DFT results

sapphire (Al2O3), Co interstitial (Co_i), charge +1, spin 1, about S6 symmetry, nucleus: O with 4 Al at 1.88 to 2.03 Å and 1 Co at 2.05 Å, 2.05 Å from the atom with the most spin, mean of 6 alike | HSE | oxygen-17 hyperfine interaction tensor eigenvalue closest to zero: -15.0 MHz | intermediate-magnitude principal value of the ¹⁷O hyperfine tensor: -15.2 MHz | largest-magnitude principal value of the ¹⁷O hyperfine tensor: -26.9 MHz | core contribution to the ¹⁷O Fermi contact term: 1.91 MHz
m-ZrO2, F-Cl pair (F_i–Cl_O), charge -1, spin 1/2, on the O site with 3 Zr at a mean 2.09 Å, about C1 symmetry, nucleus: O with 4 Zr at 2.13 to 2.23 Å, 2.17 Å from the atom with the most spin | HSE | oxygen-17 hyperfine interaction tensor eigenvalue closest to zero: 3.12 MHz | intermediate-magnitude principal value of the ¹⁷O hyperfine tensor: 4.71 MHz | largest-magnitude principal value of the ¹⁷O hyperfine tensor: -5.07 MHz | core contribution to the ¹⁷O Fermi contact term: 0.69 MHz